Calculations on layered hexagonal (held flat) AlN (clamped to the wurtzite phase's (0001) plane at -1% biaxial strain) with DFT-PBEsol (remark: not checked against measurements) yield a ΔE relative to the wurtzite film of 478.8 meV per formula unit.

With optB88-vdW//rev-vdW-DF2, we obtain for the elementary step AlI* → Al* + I* on Al/Co-terminated CoAl(110) (remark: this method puts whole depositions too far uphill) an energy of reaction with all species adsorbed separately of -0.06 eV.

With PW6B95-D3(BJ)//ωB97X-D3(BJ), we obtain for the gas-phase addition of SiH4 to MoO2F2 to form MoH(O)(SiH3O)F2 (remark: not checked against measurements) a H(TS) − H(separated reactants) at 298 K on the singlet (S = 0) surface of 66.2 kJ mol⁻¹.

With CCSD(T)//ωB97X-D3(BJ), we obtain for the gas-phase dissociative electron attachment e⁻ + WMe → W⁻ + CH3 (remark: not checked against measurements) a thermochemical threshold at 0 K of 1.49 eV.